Simulation summary

formula & system & theory & remark & result \\
\hline
amorphous SiO$_2$ with a methylated surface, used as a model of SiOCH, having 2.8 Si-CH$_3$ and 1.4 OH per square nanometer & reaction O-H* + Ru(EtCp)2 → O-Ru(EtCp)* + EtCpH (Ru(EtCp)2 = bis(ethylcyclopentadienyl)ruthenium) at a full inhibitor layer of octylphosphonic acid (bound by OctPO3H2 + OH* → PC8H18O3* + H2O; 0.7 per nm²), 1.45 nm² cell, gas at 10 Pa & transition-state theory on HSE06-D3(BJ)//r2SCAN+rVV10 & not checked against measurements; one patch of a glass that a learned potential made; the slab may have a lower form; with estimated vibrations & common logarithm of the net per-site reaction rate in s⁻¹ at 150 °C, competition from other reactions ignored -23.0; common logarithm of the net per-site reaction rate in s⁻¹ at 250 °C, competition from other reactions ignored -17.9; common logarithm of the net per-site reaction rate in s⁻¹ at 350 °C, competition from other reactions ignored -14.7 \\
reduced-density amorphous InGaZnO$_4$ (ρ = 4.75 g cm⁻³) & O atom (bonded to 2 In and 2 Zn; 2.70 Å from the defect) at an O vacancy holding one H (charge +1; as H on metal; the missing O was bonded to 1 In and 3 Zn; nearest metals Zn at 1.9 Å, In at 1.9 Å, Zn at 2.0 Å, Zn at 3.1 Å and Zn at 3.2 Å) & r²SCAN & such values missed their lab check; a learned potential made the glass & ¹⁷O QCC (C_Q) -2.59 MHz; η (EFG) 0.86 \\